First-principles data

* FeCuZn3 (space group P21/m): r2SCAN formation energy -0.01 eV per atom
* molybdenum sesquisulfide (space group P2$_1$/m): r2SCAN magnetic moment 0.03 μB per atom
* La2 O2 Os1 P2 Ru1 (space group P$\bar{4}$m2): r2SCAN mean Bader charge (La) 2.02 e, mean Bader charge (Ru) -0.10 e, mean Bader charge (Os) -0.26 e, mean Bader charge (P) -0.49 e, mean Bader charge (O) -1.35 e
* Pd1 Pt1 Tc6 (space group P$\bar{6}$m2): r2SCAN states at the Fermi level 0.37 per eV per atom